Computed values

ordered Mg0.5Zn0.5Al2O4 in F-43m, No. 216, +1.2% biaxial strain in the (001) plane by PBE -> strain energy 2.063 meV per atom, mean in-plane stress (negative in compression) 2.936 GPa